Mg3ZrTi2N6 (space group C2/m) | r²SCAN+rVV10 (remark: doubtful: it includes the strain energy of another functional's geometry) | mixing energy relative to MgTiN2 and MgZrN2 in the R-3m structure: 23.21 meV per atom